Calculated properties

formula	symmetry	theory	mixing energy relative to Hf2FePtSb2 and Hf2FePdSb2 in the I-42d structure [meV per atom]
tetragonal Hf4Fe2PdPtSb4	No. 82	r²SCAN+rVV10	0.258